| Compound | Space group | Case | Theory | Remark | Result |
|---|---|---|---|---|---|
| Nb1 Pt1 Se8 Sn2 | P2/m, No. 10 | - | r2SCAN+D3(BJ) | - | density of states within about 0.4 eV of the Fermi level 0.297 states/eV per atom |
| Al2 C2 Hf3 Ta1 | P-3m1, No. 164 | P-3m1 site ordering, fraction of unlike pairs = 0% | DFT-PBEsol | - | density of states within about 0.4 eV of the Fermi level 0.335 states/eV per atom; energy relative to the P3m1 order 14.46 meV/atom |
| Ba1 Nb1 O8 P2 | P-3m1, No. 164 | strained +3.38% in shear between [0001] and [1-100] | DFT-r2SCAN | doubtful: a missing or small moment may come from starting with too little spin, or none | density of states within about 0.4 eV of the Fermi level 0.385 states/eV per atom |
| Ag2HgGeSe2Te2 | Ama2 | - | DFT (LDA) | - | density of states within about 0.4 eV of the Fermi level 0.392 states/eV per atom |
| Hf6PdSn | P3 | on the lattice of Ti6PdSn | DFT-HSE06 | - | density of states within about 0.4 eV of the Fermi level 0.556 states/eV per atom |
| Co1 Ge1 Si1 | Pnma, No. 62 | +2% strain applied along the [010] axis | N12 | - | density of states within about 0.4 eV of the Fermi level 0.587 states/eV per atom; energy relative to the unstrained cell 2.282 meV/atom; uniaxial stress, positive in tension 2.725 GPa |
| ordered Hf0.25Ti0.75Se2 | C2/m, No. 12 | +1.5% biaxial (001) strain at constant perpendicular cell length | DFT-PBEsol | doubtful: the average over energy may be far from the value at the Fermi level itself, and can even change the other way | density of states within about 0.4 eV of the Fermi level 0.294 states/eV per atom |
| Lu5 Ti1 Zn6 | Immm, No. 71 | - | DFT-HSE06 | - | density of states within about 0.4 eV of the Fermi level 0.477 states/eV per atom; spin polarisation near the Fermi level -3.62 %; largest spin moment on one atom 1.575 μB |
| S6 Se4 Sn3 V2 | P3m1, No. 156 | - | rev-vdW-DF2 | doubtful: the cells may differ in a second way, such as a distortion that only some of them made, so their differences needn't come from the stated change | density of states within about 0.4 eV of the Fermi level 0.416 states/eV per atom |
| As2 In3 N1 | P3m1, No. 156 | at 2 GPa | DFT-r2SCAN | - | density of states within about 0.4 eV of the Fermi level 0.102 states/eV per atom |
| S7 Sn3 Te1 V1 | P3m1, No. 156 | - | rev-vdW-DF2 | - | density of states within about 0.4 eV of the Fermi level 0.433 states/eV per atom; spin polarisation near the Fermi level 47.55 %; largest spin moment on one atom 1.222 μB |
| Mo2 Nb1 O8 | P-3m1, No. 164 | keeping the CrMo2O8 lattice | DFT-HSE06 | - | density of states within about 0.4 eV of the Fermi level 0.198 states/eV per atom |